[HSE] wurtzite ZnSe (P63mc, no. 186), shear strain of +1.8% between the [11-20] and [1-100] directions: theoretical lowest direct bandgap = 2.427 eV [observed: unstrained ZnSe (wurtzite, P63mc): band gap = 2.8 eV (0 K, direct)]